DFT results

Q: What does r2SCAN give for Sn on Si's site next to a vacancy of Si in α-quartz SiO2 (P3221) (net spin 0 μB at charge -2 and 1 μB at charge -3) (remark: the same atoms are lower as another defect; a lower electronic state was found; it has rearranged away from the named sites; one charge is never the lowest (negative U); an unsure charge correction; one vibration describes it poorly; such values missed their lab check)?
A: The S (q = -2, from the q = -3 geometry) is 76, the accepting-mode phonon energy ħΩ for charge state -2, along the -2/-3 configuration coordinate is 51 meV and the accepting-mode phonon energy ħΩ for charge state -3, along the -2/-3 configuration coordinate is 70 meV.

Task: estimate the r2SCAN result for Sb_N in wurtzite aluminum nitride (P6_3mc) (total spin moment of 1 μB in the +5 charge state and 0 μB in the +4 charge state, with a metastable structure in the +4 charge state) (remark: one charge is never the lowest (negative U); the spin is unsure; an unsure charge correction; one vibration describes it poorly; such values missed their lab check).
Answer: S (q = +5, from the q = +4 geometry) 47, accepting-mode phonon energy ħΩ for charge state +5, along the +5/+4 configuration coordinate 21 meV, S (q = +4, from the q = +5 geometry) 63, accepting-mode phonon energy ħΩ for charge state +4, along the +5/+4 configuration coordinate 15 meV and PL FWHM (0 K, electron capture, initial charge +5) 0.41 eV

Q: What does HISS give for V_Te in sphalerite zinc telluride (net magnetization 1 μB (q = +1), 0 μB (q = 0)) (remark: one charge is never the lowest (negative U); one vibration describes it poorly; from an extrapolated curve; such values missed their lab check)?
A: The S (q = +1, from the q = 0 geometry) is 120.

Q: What does r2SCAN give for H_i in zinc blende cadmium telluride (net magnetization 1 μB (q = 0), 0 μB (q = -1)) (remark: one charge is never the lowest (negative U); one vibration describes it poorly; from an extrapolated curve; such values missed their lab check)?
A: The S (q = 0, from the q = -1 geometry) is 46 and the S (q = -1, from the q = 0 geometry) is 120.

Task: estimate the DD-r²SCAN result for S on O's site in HfZrO4 (Pc) (on the O site with 2 Hf + 2 Zr neighbours at a mean 2.19 Å, net spin 0 μB at charge +4 and 1 μB at charge +3, in a metastable form at charge +3) (remark: it has rearranged away from the named sites; one charge is never the lowest (negative U); one vibration describes it poorly; an unsure charge correction; such values missed their lab check).
Answer: S (q = +4, from the q = +3 geometry) 68, accepting-mode phonon energy ħΩ for charge state +4, along the +4/+3 configuration coordinate 40 meV, S (q = +3, from the q = +4 geometry) 63 and accepting-mode phonon energy ħΩ for charge state +3, along the +4/+3 configuration coordinate 32 meV

Task: estimate the r2SCAN result for F_O in hexagonal germania (net magnetization 0 μB (q = +1), 1 μB (q = 0)) (remark: one charge is never the lowest (negative U); one vibration describes it poorly; from an extrapolated curve; such values missed their lab check).
Answer: S (q = 0, from the q = +1 geometry) 67

Task: estimate the r2SCAN result for B on Be's site in wurtzite BeO (P63mc) (net spin 0 μB at charge +1 and 1 μB at charge 0) (remark: one charge is never the lowest (negative U); one vibration describes it poorly; from an extrapolated curve; such values missed their lab check).
Answer: S (q = 0, from the q = +1 geometry) 44

Q: What does HSE06 give for a Hf_Si-Mg_Si pair in β-silicon nitride (net magnetization 0 μB (q = 0), 1 μB (q = -1)) (remark: one vibration describes it poorly; from an extrapolated curve; such values missed their lab check)?
A: The S (q = 0, from the q = -1 geometry) is 18.

Q: What does HSE06 give for Cl_O in monoclinic zirconium dioxide (3-fold Zr-coordinated O site, mean distance 2.09 Å, total magnetic moment 0 μB for q = +3 and 1 μB for q = +2, metastable configuration for q = +2) (remark: it has rearranged away from the named sites; the same atoms are lower as another defect; one charge is never the lowest (negative U); one vibration describes it poorly; from an extrapolated curve; such values missed their lab check)?
A: The S (q = +3, from the q = +2 geometry) is 64.

Task: estimate the HSE06 result for Zn on Si's site next to interstitial O in diamond cubic Si (Fd-3m) (net spin 1 μB at charge -1 and 0 μB at charge -2) (remark: the pair isn't bound at some charges; one vibration describes it poorly; such values missed their lab check).
Answer: S (q = -1, from the q = -2 geometry) 16, accepting-mode phonon energy ħΩ for charge state -1, along the -1/-2 configuration coordinate 22 meV, S (q = -2, from the q = -1 geometry) 12, accepting-mode phonon energy ħΩ for charge state -2, along the -1/-2 configuration coordinate 25 meV and full width at half maximum of the emission band at 0 K for hole capture at charge -2 0.12 eV

Q: What does DD-r²SCAN give for N on O's site next to Sn on In's site in InGaZnO4 (P2/m) (with its cations ordered, on the In site with 6 O neighbours at a mean 2.19 Å and the O site with 1 Ga + 3 In neighbours at a mean 2.15 Å, net spin 1 μB at charge +3 and 2 μB at charge +2, in a metastable form at charge +2) (remark: it has rearranged away from the named sites; one charge is never the lowest (negative U); the pair isn't bound at some charges; one vibration describes it poorly; from an extrapolated curve; such values missed their lab check)?
A: The S (q = +2, from the q = +3 geometry) is 53.

Task: estimate the HSE06 result for a V_Hf-H_i pair in monoclinic hafnia (P2_1/c) (total spin moment of 0 μB in the +1 charge state and 1 μB in the 0 charge state, with a metastable structure in the 0 charge state) (remark: a lower electronic state was found; one vibration describes it poorly; such values missed their lab check).
Answer: S (q = +1, from the q = 0 geometry) 36, accepting-mode phonon energy ħΩ for charge state +1, along the +1/0 configuration coordinate 61 meV, S (q = 0, from the q = +1 geometry) 140 and accepting-mode phonon energy ħΩ for charge state 0, along the +1/0 configuration coordinate 28 meV

Task: estimate the r2SCAN result for a Hf_Al-H_i pair in alpha-aluminum oxide (R-3c) (total spin moment of 0 μB in the +2 charge state and 1 μB in the +1 charge state, with a metastable structure in the +2 charge state) (remark: one charge is never the lowest (negative U); the pair isn't bound at some charges; one vibration describes it poorly; such values missed their lab check).
Answer: S (q = +2, from the q = +1 geometry) 33, accepting-mode phonon energy ħΩ for charge state +2, along the +2/+1 configuration coordinate 128 meV, S (q = +1, from the q = +2 geometry) 39 and accepting-mode phonon energy ħΩ for charge state +1, along the +2/+1 configuration coordinate 55 meV

Task: estimate the DD-r²SCAN result for Sb_Y in cubic yttria (yttrium site having 6 oxygen neighbours, mean distance 2.28 Å, excess of spin-up over spin-down worth 0 μB at charge -2 and 1 μB at charge -3) (remark: a lower electronic state was found; it has rearranged away from the named sites; one charge is never the lowest (negative U); one vibration describes it poorly; from an extrapolated curve; such values missed their lab check).
Answer: S (q = -3, from the q = -2 geometry) 98

Task: estimate the r2SCAN result for O_i in β-gallium(III) oxide (C2/m) (total spin moment of 0 μB in the 0 charge state and 1 μB in the -1 charge state, with a metastable structure in the 0 charge state) (remark: one charge is never the lowest (negative U); one vibration describes it poorly; such values missed their lab check).
Answer: S (q = 0, from the q = -1 geometry) 62, accepting-mode phonon energy ħΩ for charge state 0, along the 0/-1 configuration coordinate 31 meV and accepting-mode phonon energy ħΩ for charge state -1, along the 0/-1 configuration coordinate 34 meV

Task: estimate the HISS result for As_O in bixbyite indium(III) oxide (Ia-3) (total spin moment of 0 μB in the +5 charge state and 1 μB in the +4 charge state, with a metastable structure in the +5 charge state) (remark: it has rearranged away from the named sites; one charge is never the lowest (negative U); an unsure charge correction; one vibration describes it poorly; such values missed their lab check).
Answer: S (q = +5, from the q = +4 geometry) 50, accepting-mode phonon energy ħΩ for charge state +5, along the +5/+4 configuration coordinate 37 meV and accepting-mode phonon energy ħΩ for charge state +4, along the +5/+4 configuration coordinate 28 meV

Task: estimate the r2SCAN result for a V_Ga-F_i pair in wurtzite gallium nitride (P6_3mc) (net magnetization 0 μB (q = -2), 1 μB (q = -3)) (remark: a lower electronic state was found; one charge is never the lowest (negative U); one vibration describes it poorly; such values missed their lab check).
Answer: S (q = -2, from the q = -3 geometry) 55, accepting-mode phonon energy ħΩ for charge state -2, along the -2/-3 configuration coordinate 26 meV and accepting-mode phonon energy ħΩ for charge state -3, along the -2/-3 configuration coordinate 31 meV

Task: estimate the HISS result for Zn_Hf in zircon-type hafnium silicate (total spin moment of 0 μB in the 0 charge state and 1 μB in the -1 charge state, with a metastable structure in the -1 charge state) (remark: a lower electronic state was found; one charge is never the lowest (negative U); one vibration describes it poorly; such values missed their lab check).
Answer: S (q = 0, from the q = -1 geometry) 36, accepting-mode phonon energy ħΩ for charge state 0, along the 0/-1 configuration coordinate 92 meV, S (q = -1, from the q = 0 geometry) 160 and accepting-mode phonon energy ħΩ for charge state -1, along the 0/-1 configuration coordinate 32 meV

Q: What does r2SCAN give for Mg on Si's site next to Si on C's site in 4H-SiC (P63mc) (on the quasi-cubic site of C and the quasi-cubic site of Si, net spin 1 μB at charge +3 and 2 μB at charge +2) (remark: it has rearranged away from the named sites; one charge is never the lowest (negative U); one vibration describes it poorly; such values missed their lab check)?
A: The S (q = +3, from the q = +2 geometry) is 19, the accepting-mode phonon energy ħΩ for charge state +3, along the +3/+2 configuration coordinate is 19 meV, the S (q = +2, from the q = +3 geometry) is 25, the accepting-mode phonon energy ħΩ for charge state +2, along the +3/+2 configuration coordinate is 23 meV, the PL FWHM (0 K, electron capture, initial charge +3) is 0.29 eV and the full width at half maximum of the emission band at 0 K for hole capture at charge +2 is 0.27 eV.

Task: estimate the HISS result for O_As in zinc blende gallium arsenide (net magnetization 1 μB (q = 0), 0 μB (q = -1)) (remark: one charge is never the lowest (negative U); one vibration describes it poorly; from an extrapolated curve; such values missed their lab check).
Answer: S (q = 0, from the q = -1 geometry) 70